Calculated properties

1. NiPd5Pt2 (I4/mmm, No. 139): r2SCAN volume 14.6 Å³/atom